DFT results

Calculations on an Al dopant on a Zn site (site 1 of 2) in orthorhombic CdZn3Se2Te2 in Amm2 (x_Al = 16.7%) with r²SCAN yield a length of lattice vector a of 4.264 angstrom, a unit-cell parameter b of 8.636 angstrom, a unit-cell parameter c of 12.04 angstrom, a doped-site bond distance d_avg, averaged over the 4 nearest neighbours of 2.592 angstrom and a change in cell volume per atom of 2.268 %. Calculations on orthorhombic GaAlSb2(100) in Pmn21 (13.0 Å thin film) with LAK yield a calculated lowest direct band-gap energy E_dir of 1.515 eV.